Computed values

r²SCAN+rVV10 run on Bi3Se4 (0001) (R-3m) on top of CdS (111)A (F-43m) finished: shortest nearest-neighbor distance across the interface = 2.62 angstrom, interface dipole potential = -0.11 eV